DFT results

| compound | system | method | remark | quadrupole coupling C_Q of ¹⁷O [MHz] | field-gradient asymmetry η |
|---|---|---|---|---|---|
| a-InGaZnO4 model prepared by cooling at 3 K/ps | O atom (bonded to 2 In and 1 Zn at 1.95 to 2.09 Å), defect-free, quenched sample 2 | r2SCAN meta-GGA | such values missed their lab check; a learned potential made the glass | 4.86 | 0.53 |